DFT results

We ran r2SCAN+rVV10 on a Cl atom (bonded to Zr; one of 4 alike) of intact adsorbed ZrCl4 on Si(100)-(2×1) slab with one OH at the same end of every dimer in a row and one H at the opposite end (coverage 0.85 per nm²) and found that its bond length d(Cl-Zr) is 2.40 Å and its Δz above the uppermost heavy atom of the adsorbate-free surface is 0.2 Å.
When a Cl atom (in Cl3Zr; bonded to Zr) of the adsorbed product of the step N-H* + ZrCl4 → N-ZrCl3* + HCl on β-Si3N4(0001) with 6.0 NH2 and 6.0 NH per nm² (coverage 0.67 per nm²) is calculated with r2SCAN+rVV10 (remark: the product may have lower forms), the bond length d(Cl-Zr) is 2.46 Å and the Δz above the uppermost heavy atom of the adsorbate-free surface is 1.7 Å.
When a Cl atom (bonded to Zr, and to 2 Ru of the surface; one of 2 alike) of intact adsorbed ZrCl4 on bare Ru(0001) (coverage 0.99 per nm²) is calculated with r2SCAN+rVV10, the bond length d(Cl-Zr) is 2.57 Å, the d$_{min}$(Cl_ads–Ru_surf) is 2.61 Å, the longest Cl–Ru(surf) bond length is 2.62 Å and the Δz above the uppermost heavy atom of the adsorbate-free surface is 2.3 Å.
When a Cl atom (in Cl3Zr; bonded to Zr) of the adsorbed product of the step O-H* + ZrCl4 → O-ZrCl3* + HCl on hydroxylated monoclinic HfO$_{2}$(-111) surface (2.3 terminal OH/nm², 2.3 bridging OH/nm²) (coverage 0.76 per nm²) is calculated with r2SCAN+rVV10 (remark: the product may have lower forms), the bond length d(Cl-Zr) is 2.37 Å and the Δz above the uppermost heavy atom of the adsorbate-free surface is 2.6 Å.
When a Cl atom (in Cl2HOZr; bonded to Zr; one of 2 alike) of the adsorbed product of the step O-ZrCl3* + H2O → O-ZrCl2(OH)* + HCl (earlier: ZrCl4 binds at O-H and loses Cl as HCl) on OH-terminated α-cristobalite SiO$_{2}$(101) bearing 4.9 single Si–OH groups per square nanometer (coverage 0.61 per nm²) is calculated with r2SCAN+rVV10 (remark: the product may have lower forms), the bond length d(Cl-Zr) is 2.36 Å and the Δz above the uppermost heavy atom of the adsorbate-free surface is 2.9 Å.
When a Cl atom (bonded to Zr; accepting an H bond from O; one of 4 alike) of intact adsorbed ZrCl4 on hydroxyl-covered (0001) face of alpha-Al$_{2}$O$_{3}$ bearing 15.3 bridged OH groups per square nanometre (coverage 0.73 per nm²) is calculated with r2SCAN+rVV10, the bond length d(Cl-Zr) is 2.45 Å, the acceptor···H separation in the H bond accepted from O–H is 2.24 Å and the Δz above the uppermost heavy atom of the adsorbate-free surface is 2.7 Å.
We ran r2SCAN+rVV10 on a Cl atom (bonded to Zr; one of 4 alike) of intact adsorbed ZrCl4 on (2×1)-reconstructed Si$_{0.5}$Ge$_{0.5}$(100) with each dimer atom capped by a single H (coverage 0.82 per nm²) (remark: one random arrangement of the alloy) and found that its bond length d(Cl-Zr) is 2.33 Å and its Δz above the uppermost heavy atom of the adsorbate-free surface is 4.2 Å.
When a Cl atom (bonded to Zr of the surface; accepting an H bond from O; one of 2 alike) of reacted SiH2Cl2 (split into SiH2 (on O) and 2 × Cl (on Zr)) on hydroxylated monoclinic ZrO$_{2}$ (-111) facet with 4.5 μ-OH groups per nm² (coverage 0.75 per nm²) is calculated with r2SCAN+rVV10 (remark: other products may be lower), the bond length between adsorbate Cl and surface Zr is 2.52 Å, the acceptor···H separation in the H bond accepted from O–H is 2.36 Å and the Δz above the uppermost heavy atom of the adsorbate-free surface is 1.0 Å.